DFT results

Sn on Ga's site next to interstitial H in β-Ga2O3 in C2/m (charge 0, on the Ga site with 6 O at 1.94 to 2.07 Å, atom: Sn with 6 O at 2.02 to 2.12 Å, part of the defect) was studied in r2SCAN ΔSCF (remark: such values missed their lab check, which had only other elements), where its Sn 3d core-level shift with respect to Sn_Ga in the +1 charge state equals -0.36 eV, its Sn 3d BE shift due to initial-state effects, relative to the Sn-on-Ga defect at q = +1 equals -0.34 eV and its core-hole screening contribution to the Sn 3d binding-energy shift with respect to substitutional Sn_Ga with charge +1 equals -0.02 eV. Within PBEsol ΔSCF on r2SCAN geometries, the tin-vacancy pair (Sn_In–V_P) in indium phosphide (charge +2, atom: Sn with 3 P at 2.60 to 2.61 Å, part of the defect) (remark: such values missed their lab check, which had only other elements; one k-point can split like atoms by about 0.3 eV) is found to have a Sn 3d core-level shift with respect to Sn_In in the +1 charge state of -0.43 eV. A tin substitutional on zinc in sphalerite (zinc sulphide) (charge +2, atom: Sn with 4 S at 2.42 Å, part of the defect) was studied in HSE06 ΔSCF on r2SCAN geometries (remark: such values missed their lab check, which had only other elements), where its Sn 3d core-level shift with respect to Sn_Zn in the 0 charge state equals 2.40 eV. The calcium-tin pair (Ca_Ga–Sn_Ga) in gallium nitride (charge 0, atom: Sn with 4 N at 2.00 to 2.06 Å, part of the defect) was studied in r2SCAN ΔSCF (remark: such values missed their lab check, which had only other elements), where its Sn 3d core-level shift with respect to Sn_Ga in the +1 charge state equals -0.49 eV, its Sn 3d BE shift due to initial-state effects, relative to the Sn-on-Ga defect at q = +1 equals -0.49 eV and its core-hole screening contribution to the Sn 3d binding-energy shift with respect to substitutional Sn_Ga with charge +1 equals 0.00 eV. Within PBEsol ΔSCF on r2SCAN geometries, Sn on Si's site next to interstitial K in α-quartz SiO2 in P3221 (charge +1, atom: Sn with 4 O at 1.90 to 1.94 Å, part of the defect) (remark: such values missed their lab check, which had only other elements) is found to have a Sn 3d core-level shift with respect to Sn_Si in the 0 charge state of 1.02 eV. Within HSE06 ΔSCF on r2SCAN geometries, the tin-strontium pair (Sn_Hf–Sr_Hf) in monoclinic hafnia in No. 14 (charge -2, atom: Sn with 6 O at 1.95 to 2.15 Å, part of the defect) (remark: such values missed their lab check, which had only other elements) is found to have a Sn 3d core-level shift with respect to Sn_Hf in the 0 charge state of -0.55 eV.